Compound  System  Method  Remark  Result
hydroxylated m-HfO2(-111) with 2.3 terminal and 2.3 bridging OH groups per nm²  loss peak (mostly the O-H stretch of OH bonded to two Hf) in the infrared difference spectrum (after less before, reacting groups only, field normal to the surface, 20 cm-1 line width) of the step O-H* + O-Hf(OH)3* → (O)2Hf(OH)2* + H2O (earlier: HfCl4 binds at O-H and loses Cl as HCl, then H2O replaces the grafted group's Cl with OH, releasing HCl (three times)), 1.3 nm² per periodic cell  r2SCAN+rVV10  such values missed their lab check in r2SCAN+rVV10; the product may have lower forms  harm. freq. 3777 cm⁻¹
α-cristobalite SiO2(101) at a single-silanol coverage of 4.9 groups/nm²  etch step (*NH)Si(CH3)3 + HCl(g) → *NH2 + SiCl(CH3)3(g) (HCl breaking the last Si-N back bond), A_cell = 1.63 nm²  transition-state theory on RPBE//r2SCAN+rVV10  r2SCAN+rVV10 missed its lab check on barriers; a higher saddle may lie on the way; the saddle covers only a later part of the step  log10 of the elementary-step rate per free surface site in s⁻¹ from the gas at p = 1 Torr and T = 25 °C -12.6; log10 of the elementary-step rate per free surface site in s⁻¹ from the gas at p = 1 Torr and T = 250 °C -6.6; log10 of the elementary-step rate per free surface site in s⁻¹ from the gas at p = 1 Torr and T = 600 °C -3.3; log10 of the rate constant in s⁻¹ for reaction from the adsorbed state at 25 °C -4.5